Compound, Space group, System, Functional, Order–disorder temperature T_OD from a cluster expansion fitted to ML-potential energies and scaled to DFT [K], Temperature of complete disorder from a cluster expansion fitted to a machine-learned potential and scaled to DFT [K], "Proportion of anti-site defects at 1000 K (MLIP-based CE, DFT-scaled) [%]", "E_ord (MLIP-CE, scaled to DFT) [meV/atom]"
Hf₃Ca₈GeO₁₆, "P2₁/m, no. 11", pair: Ge Hf, "PET-MAD scaled to r²SCAN, in a cluster expansion on structures that the potential relaxed and DFT didn't", 1110, 1210, 2.9, 12